According to GGA-PBEsol, intermetallic PbSn (space group R3̄m, rhombohedral) (-3% strain applied along the [11̄00] axis) (remark: without LO-TO splitting) has an ω_max(Γ) of 161 1/cm.

According to GGA-PBEsol, Ba2H3Br (space group P-3m1) (+4.5% shear strain between [11-20] and [1-100]) (remark: without LO-TO splitting) has an ω_max(Γ) of 913 1/cm.